First-principles data

optB88-vdW gives Rb2AgRhH6 (P-3m1) a harmonic average of the effective mass of holes over crystal directions of 2.056 m_e.

LDA predicts that GeBi2SeTe3 (R3m) has a volume per atom of 29.4 Å³/atom.

MACE-MPA-0 (machine-learned potential) gives Sr2IrRuFe2Ge4 (C222) a volume per atom of 19.2 Å³/atom.

r²SCAN predicts that MgCdPd3Si (R3m) has a volume per atom of 16.2 Å³/atom.